Simulation summary

## Σ9 (221)[1-10] symmetric tilt grain boundary in fcc Cu, elongated normal to the grain boundary at 0 K with transverse dimensions constrained, 80-site bicrystal of least width 5.1 Å, boundaries separated by 12 Å, 450 eV plane-wave cutoff, strain based on the clean bicrystal's length, positive values tensile
RPBE results
σ_n at ε = 13.5%: 9.0 GPa
σ_n at ε = 15%: 9.7 GPa